Computed values

Q: What does PBE give for WGeSi in C2/m?
A: The average DOS within approximately ±0.4 eV of the Fermi level is 0.193 states/eV per atom.

Q: What does PBEsol give for the neutral O vacancy (VO) (site 1 of 6) in trigonal MgZn<sub>2</sub>O<sub>3</sub> in P3m1 (36-atom simulation cell)?
A: The mean outward displacement of first-shell atoms from the defect site is -0.087 Å and the maximum host-atom displacement is 0.305 Å.

Q: What does MACE-MPA-0 (machine-learned potential) give for the (100) surface plane of orthorhombic ordered Hf<sub>0.5</sub>Zr<sub>0.5</sub>O<sub>2</sub> in Pmmn (7.1 Å thick layer)?
A: The γ<sub>surf</sub> is 0.9 J m⁻².

Q: What does PBEsol give for a (110) thin film of HfPd<sub>2</sub> (with a thickness of about 10 Å)?
A: The computed band-gap energy is 0.0 eV.

Task: estimate the PBEsol result for the (11-20) surface plane of hexagonal TiS in P-6m2 (6.4 Å thick layer).
Answer: average DOS within approximately ±0.2 eV of the Fermi level 0.895 states/eV per atom

Q: What does MACE-MPA-0+D3(BJ) (machine-learned potential) give for a neutral Ge-on-Sn antisite (GeSn) in rhombohedral ordered Sn<sub>1.5</sub>Ge<sub>1.5</sub>N<sub>4</sub> in R-3m (28-atom cell, chemical potentials of the pure elements)?
A: The ΔE<sub>f</sub> is -0.3 eV.

Task: estimate the LDA result for the (0001) surface plane of corundum-type In<sub>2</sub>O<sub>3</sub> (4.8 Å thick layer).
Answer: γ<sub>surf</sub> 1.5 J m⁻²

Q: What does PBE give for the (010) surface plane of monoclinic AgSe in C2/c (4.1 Å thick layer)?
A: The vacuum work function is 5.2 eV.

Q: What does r2SCAN give for Fe substituting for Si (site 1 of 2) in HfSiO4 in P21 (1 in 4)?
A: The net spin magnetisation per cell is 4 Bohr magnetons and the maximum local spin moment is 2.879 Bohr magnetons.

Task: estimate the WC result for a (100) thin film of Ag<sub>3</sub>Sn (with a thickness of about 7 Å).
Answer: vacuum work function 4.5 eV

Task: estimate the PBE result for the (11-20) surface plane of rhombohedral CdCuSe<sub>2</sub> in R3m (6.0 Å thick layer).
Answer: average DOS within approximately ±0.2 eV of the Fermi level 0.938 states/eV per atom

Task: estimate the PBEsol result for monoclinic ScAlO<sub>3</sub> in C2/m.
Answer: ρ<sub>calc</sub> 3.551 g/cm³, ⟨d<sub>NN</sub>⟩ 1.829 Å, lattice parameter a 12.60 Å, b lattice parameter 3.116 Å, cell parameter along the c axis 5.839 Å and β angle of the conventional unit cell 101.8 °
Experimentally, ScAlO3 (perovskite, Pnma) has a density of 4.28 g/cm³.

Q: What does LDA give for hexagonal LaH<sub>3</sub>O<sub>3</sub>?
A: The volume per atom is 10 Å^3/atom.

Task: estimate the PBEsol result for the (100) surface plane of orthorhombic ordered GaP<sub>0.4</sub>As<sub>0.6</sub> in Imm2 (5.9 Å thick layer).
Answer: conduction band minimum below the vacuum level 4.9 eV

Q: What does PBEsol give for tetragonal Cs<sub>2</sub>AgInBr<sub>2</sub>Cl<sub>4</sub> in I4/mmm?
A: The transverse elastic wave velocity in the polycrystal is 1.614 km s⁻¹ and the Debye temperature Θ<sub>D</sub> from the average sound velocity is 174.4 K.

Q: What does LDA give for the (110) surface plane of cubic CsI in Fm-3m (5.4 Å thick layer)?
A: The IP is 5.6 eV.
Experiment gives CsI (Pm-3m) an ionisation energy of 6.45 eV (photoelectric threshold).

Q: What does PBE give for tetragonal Ca<sub>2</sub>CrWO<sub>8</sub> in I-4m2?
A: The bulk modulus K is 70 GPa.

Task: estimate the rev-vdW-DF2 result for the (11-20) surface plane of trigonal GeMg<sub>2</sub>Se<sub>3</sub> in P-3m1 (7.9 Å thick layer) (remark: doubtful: it includes the strain energy of another functional's geometry).
Answer: γ<sub>surf</sub> 0.6 J m⁻²

Task: estimate the r2SCAN result for a neutral S self-interstitial (S<sub>i</sub>) in trigonal ordered CdS<sub>0.5</sub>Se<sub>0.5</sub> in P3m1 (36-atom cell, chemical potentials of the pure elements).
Answer: ΔE<sub>f</sub> 1.2 eV

Q: What does rSCAN give for tetragonal NaGaSe<sub>2</sub> in I4/mcm?
A: The computed largest gap near E<sub>F</sub> is 2.072 eV and the computed HOMO-LUMO energy gap ΔE<sub>HL</sub> is 2.072 eV.

Task: estimate the PBEsol result for tetragonal Ba<sub>2</sub>WTeO<sub>8</sub> in I-4.
Answer: bulk modulus K 62 GPa

Q: What does PBEsol give for In substituting for Si (site 3 of 4) in HfZrTi2Si4 in Pm (25% In)?
A: The average DOS within approximately ±0.4 eV of the Fermi level is 0.511 states/eV per atom.

Q: What does LAK give for Ta3TiSi8 in C222?
A: The average DOS within approximately ±0.4 eV of the Fermi level is 0.275 states/eV per atom.

Task: estimate the PBE+D4 result for a two-dimensional crystal of AlB<sub>2</sub>N<sub>3</sub>.
Answer: enthalpy of formation -1.0 eV atom⁻¹